DFT results

Task: estimate the r2SCAN+SOC result for the (110) surface plane of Heusler ScPd2In (6.9-Å-thick slab).
Answer: workfunction 4.16 eV

Task: estimate the HSE12 result for the (001) surface plane of PdTeI (P42/mmc) (8.4-Å-thick slab).
Answer: workfunction 4.89 eV

Q: What does r²SCAN give for the (100) surface of La2Au2Al (P4/mbm) (11.8 Å film)?
A: The workfunction is 2.55 eV.

Task: estimate the HSE06 result for a (010) surface slab of WPt3Ni (≈14-Å-thick layer with the outermost Pt substituted by Pd, indices in the ordered crystal's lattice basis).
Answer: workfunction 4.68 eV